Q: What does r2SCAN meta-GGA give for thortveitite-type lutetium pyrosilicate?
A: The RMS displacement per Cartesian direction of O atoms at 0 K is 5.6 pm, the RMS displacement per Cartesian direction of O atoms at room temperature is 8.5 pm, the RMS displacement per Cartesian direction of Si atoms at 0 K is 3.9 pm, the RMS displacement per Cartesian direction of Si atoms at room temperature is 6.1 pm, the RMS displacement per Cartesian direction of Lu atoms at 0 K is 2.9 pm and the RMS displacement per Cartesian direction of Lu atoms at room temperature is 6.4 pm.